Calculated properties

compound	system	functional	remark	ΔΔE_ads vs. clean surface (positive = weaker binding) [eV]
MoCl5 adsorbed on Zn-precovered Mo(110) with 14.3 Zn atoms per nm²	supercell area of 1.12 nm²	rev-vdW-DF2	this method missed its lab check on clean surfaces; an adsorbed state may be short-lived; it may split as it lands	3.58
atomic Ru adsorbed on Ru(0001) precovered with 1.9 C6H6 per nm²	supercell area of 1.59 nm²	rev-vdW-DF2	this method missed its lab check on clean surfaces; the clean surface's cell may differ in width	0.24